Compound; Symmetry; Case; Theory; Remark; Result
Cs2YbCl4; I4/mmm; at 4.5 GPa; r2SCAN; -; lowest optical phonon at the zone centre (negative if imaginary) 47.29 cm⁻¹
SnCuLaS3; P2_1/m; +1% equibiaxial strain in (001); vdW-DF-cx; -; "energy relative to the unstrained cell 0.849 meV/atom; mean in-plane stress, positive in tension 0.594 GPa"
AlPt2Sc3; Immm; -; HSE06; -; lowest optical phonon at the zone centre (negative if imaginary) 52.53 cm⁻¹
SnAuBa; Imm2; -; r2SCAN; -; theoretical band gap 0.00 eV
IrGe2; Pnnm; -; SCAN; -; density of states within about 0.4 eV of the Fermi level 0.389 states/eV per atom
ZnBaAsI; R-3m; -; r2SCAN+D3(BJ); without LO-TO splitting; highest zone-center phonon 209 cm⁻¹
Sc4PAsBi2; P2/m; [010], [001] shear strain component = +1.8%; SevenNet-0 (machine-learned potential); -; lowest optical phonon at the zone centre (negative if imaginary) 37.98 cm⁻¹
VAlGe; P4/nmm; -; r2SCAN; -; volume 15.4 Å³ per atom